First-principles data

r2SCAN meta-GGA predicts that Sr2Mg4Zn3Ga (P-4m2) has a ΔHf of -0.15 eV atom⁻¹.
r2SCAN+rVV10 predicts that tetragonal LaRuGeO (P4/nmm) has a cell volume per atom of 18.4 Å3/atom.
r2SCAN+rVV10 predicts that hexagonal CeIBr (P63/mmc) has a μ_0M_s of 0.001 T and a spin polarisation P(EF) of -43 %.
r2SCAN meta-GGA predicts that tetragonal Li2Sr3 (P42/mnm) has a ρ × λ (worst axis) of 34.8 ×10⁻¹⁶ Ω m².
r2SCAN meta-GGA gives tetragonal LaMg2Ga2 (I4/mmm) a CIELAB lightness L* of 80, an a* value of -1, a CIELAB b* of 1 and a CIELAB chroma of 2.
r2SCAN+rVV10 gives monoclinic K2TeSe4 (C2/m) a CBM effective mass of 0.40 mₑ.
r2SCAN meta-GGA predicts that orthorhombic ScRuCuZn (Pmmm) has a Zn 3d orbital occupancy per atom of 9.9 and a barycentre of the filled part of the Zn 3d band referenced to the Fermi energy of -7.37 eV.
HSE06 hybrid DFT predicts that CaSn2I6 (R-3m) has a calculated electronic band gap of 2.54 eV.
r2SCAN+rVV10 gives orthorhombic Ba2AuPaTe5 (Cmc21) a calculated electronic band gap of 0.29 eV.
r2SCAN meta-GGA gives tetragonal CuGa2 (I4/mcm) an avg. Bader charge (Cu) of -0.33 e and an avg. Bader charge (Ga) of 0.17 e.
r2SCAN meta-GGA predicts that monoclinic Ta2Se2S (P21/m) has a partial DOS of Ta 5d states at EF per eV and Ta atom of 0.62, a partial DOS of Se 4p states at EF per eV and Se atom of 0.15 and a partial DOS of S 3p states at EF per eV and S atom of 0.078.
r2SCAN+rVV10 predicts that Ba6Pd2Cu (C2/m) (remark: metallic, and in good metals electrons carry most of the heat) has a ratio of bulk to shear moduli (K/G) of 2.19, a longitudinal sound velocity of 2.12 km s⁻¹, a transverse elastic wave velocity vt of 1.13 km s⁻¹, an average sound velocity of 1.26 km s⁻¹, a θD of 106 K and an amorphous limit of the lattice thermal conductivity of 0.19 W m⁻¹ K⁻¹.